Simulation summary

tetragonal dichromium boride by r2SCAN meta-GGA => formation enthalpy -0.22 eV/atom
Li4PbO4 (Cmcm) by r2SCAN meta-GGA => formation enthalpy -1.74 eV/atom
tetragonal Au<sub>2</sub>S<sub>4</sub>SnZn (I-42m, #121) by r2SCAN meta-GGA => formation enthalpy -0.30 eV/atom
cubic Laves phase Be<sub>2</sub>Ta by r²SCAN+rVV10 => formation enthalpy -0.21 eV/atom